Simulation summary

| Crystal | Case | Method | Remark | Equilibrium adsorbate coverage at 200 °C, p(H$_{2}$) = 10 Pa [per nm²] | Equilibrium adsorbate coverage at 300 °C, p(H$_{2}$) = 10 Pa [per nm²] | Equilibrium adsorbate coverage at 400 °C, p(H$_{2}$) = 10 Pa [per nm²] |
|---|---|---|---|---|---|---|
| atomic H adlayer on the Mo/Si-terminated (110) surface of tetragonal MoSi$_{2}$ | simulation cell of 1.25 nm² in the surface plane | harmonic free energies on rev-vdW-DF2 | not checked against measurements; rough, and ignores reactions | 0.0 | 0.0 | 0.0 |